Formula & Space group & System & Method & Remark & Result \\
\hline
orthorhombic HgGa & Aem2, orthorhombic & - & r²SCAN & doubtful & electronic DOS in a window of about ±0.2 eV centered on the Fermi energy 0.311 states/eV per atom \\
HfZrTiS6 & P3m1, no. 156 & - & GGA-PBEsol & - & electronic DOS in a window of about ±0.2 eV centered on the Fermi energy 0.355 states/eV per atom \\
AuCuSnBi & P3m1 & - & WC & - & electronic DOS in a window of about ±0.2 eV centered on the Fermi energy 0.452 states/eV per atom; average electron speed at the Fermi level 7.729 10⁵ m/s \\
theta-TaN & P$\bar{6}$m2, hexagonal & +1% (0001) biaxial strain & GGA-PBE & - & electronic DOS in a window of about ±0.2 eV centered on the Fermi energy 0.035 states/eV per atom \\
tetragonal Hf$_{2}$Fe$_{4}$SnC & P4/mmm, tetragonal & - & r²SCAN & doubtful & electronic DOS in a window of about ±0.2 eV centered on the Fermi energy 0.073 states/eV per atom \\
hexagonal ZrReSe$_{4}$ & P$\bar{6}$m2, hexagonal & - & GGA-PBE & - & electronic DOS in a window of about ±0.2 eV centered on the Fermi energy 0.605 states/eV per atom \\
monoclinic InBP$_{2}$ & C2/m, monoclinic & - & SCAN & - & electronic DOS in a window of about ±0.2 eV centered on the Fermi energy 0.230 states/eV per atom \\
rhombohedral BiVO$_{3}$ & R3m, rhombohedral & - & r²SCAN & - & electronic DOS in a window of about ±0.2 eV centered on the Fermi energy 0.431 states/eV per atom; DOS spin polarization near E$_{F}$ 100 %; maximum local spin moment 1.505 μ_B \\
tetragonal Sc$_{2}$Ru$_{3}$Co$_{3}$C$_{2}$ & P$\bar{4}$m2, tetragonal & - & GGA-PBE & - & electronic DOS in a window of about ±0.2 eV centered on the Fermi energy 0.570 states/eV per atom \\
TiWO5 & Amm2 & +2.4% biaxial strain in the (010) plane, other dimensions held & PBEsol+U & doubtful & electronic DOS in a window of about ±0.2 eV centered on the Fermi energy 0.086 states/eV per atom \\
Fe3GeS4O & P-6m2 & - & SCAN & - & electronic DOS in a window of about ±0.2 eV centered on the Fermi energy 0.508 states/eV per atom; DOS spin polarization near E$_{F}$ -86.87 %; maximum local spin moment 3.540 μ_B \\
trigonal Fe$_{2}$Ni & P$\bar{3}$m1, trigonal & +1.5% (10$\bar{1}$0) biaxial strain & GGA-PBEsol & - & electronic DOS in a window of about ±0.2 eV centered on the Fermi energy 1.274 states/eV per atom; average electron speed at the Fermi level 2.585 10⁵ m/s; DOS spin polarization near E$_{F}$ -58.65 %; maximum local spin moment 2.468 μ_B; strain energy 4.418 meV per atom; mean biaxial stress (tension positive) 4.395 GPa \\